Computed values

Ti2ZnIn (P4/mmm, no. 123); r2SCAN+rVV10; E_f: -0.2 eV per atom
SrCo2Ge2 (I4/mmm, no. 139); HSE; E_f: -0.2 eV per atom
InSnO2 (R-3m, no. 166); LDA; E_f: -1.6 eV per atom
Sc3Pd2Zn (P4/mmm); r2SCAN+rVV10 (remark: doubtful: it includes the strain energy of another functional's geometry); E_f: -0.8 eV per atom
Pb4SiGe5 (Cm); AM05 (remark: doubtful: it includes the strain energy of another functional's geometry); E_f: 0.2 eV per atom
K3BO3 (P63/m, no. 176); MACE-MPA-0+D3(BJ) (machine-learned potential); E_f: -2.1 eV per atom
HfPtSi (Pnma, no. 62); GGA-PBEsol; E_f: -1.2 eV per atom
Cs2TeO3 (P321, no. 150); r2SCAN+D3(BJ); E_f: -1.7 eV per atom
VCo (Pm-3m); GGA-PBEsol; E_f: -0.1 eV per atom
SnPtS3Se (Cm, no. 8); LDA (remark: doubtful: it includes the strain energy of another functional's geometry); E_f: -0.5 eV per atom
SrCu3Zn2 (P6/mmm, no. 191); optB88-vdW; E_f: -0.2 eV per atom
CsYIn2I6 (R3); r2SCAN+SOC; E_f: -1.3 eV per atom
Ge6SiC (P3m1, no. 156); GGA-PBEsol; E_f: 0.3 eV per atom
HfTiAl4 (F-43m, no. 216); r²SCAN; E_f: -0.4 eV per atom
CdBiO2I (I4mm); r²SCAN; E_f: -1.2 eV per atom
KAlS2 (I-4m2, no. 119); WC (remark: doubtful: it includes the strain energy of another functional's geometry); E_f: -1.3 eV per atom
TiSi2C3 (P3m1); r2SCAN+D3(BJ)-ATM; E_f: -0.3 eV per atom
ZrNb3O6 (R-3, no. 148); BLYP (remark: doubtful: it includes the strain energy of another functional's geometry); E_f: -2.8 eV per atom
CaLaZn4 (F-43m, no. 216); HSE (remark: doubtful: it includes the strain energy of another functional's geometry); E_f: -0.3 eV per atom
Ta3MoW2B6 (C2); r²SCAN; E_f: -0.7 eV per atom
SbInS3 (P21/m); GGA-PBEsol; E_f: -0.4 eV per atom
Ti2Ag3 (C2/m, no. 12); r²SCAN; E_f: 0.1 eV per atom
Co5Ni (P4/mmm, no. 123); optB88-vdW (remark: doubtful: it includes the strain energy of another functional's geometry); E_f: 0.0 eV per atom
YMoGa (P4/nmm, no. 129); SevenNet-l3i5 (machine-learned potential) (remark: doubtful: it relaxed to a cell whose proportions differ from the given one's by over 8%); E_f: -0.3 eV per atom